crystal  space group  case  method  remark  result
Li2NdIn  Fm-3m  -  SCAN  not the ground state; doubtful: the average over energy may be far from the value at the Fermi level itself, and can even change the other way  density of states within about 0.2 eV of the Fermi level 0.837 states/eV per atom; mean Fermi velocity 1.347 10⁵ m/s; spin polarisation near the Fermi level 60.27 %
La2CCl  R-3m  -  GGA-PBEsol  -  density of states within about 0.2 eV of the Fermi level 0.387 states/eV per atom; mean Fermi velocity 4.981 10⁵ m/s; Drude plasma energy (mean over directions) 3.648 eV; Drude plasma energy (in the basal plane) 4.238 eV; Drude plasma energy (along c) 2.002 eV; resistivity times mean free path, ρλ (mean over directions) 20.49 10⁻¹⁶ Ω m²
Pt2Pd3Ge2Sn3  P3m1  pressurized to 4 GPa  SCAN  -  density of states within about 0.2 eV of the Fermi level 0.440 states/eV per atom
epsilon-elemental iron  -  biaxially strained by +0.75% in the (10-10) plane  GGA-PBE  doubtful  density of states within about 0.2 eV of the Fermi level 1.308 states/eV per atom; mean Fermi velocity 3.538 10⁵ m/s; energy relative to the unstrained cell 2.057 meV/atom; mean in-plane stress, positive in tension 4.497 GPa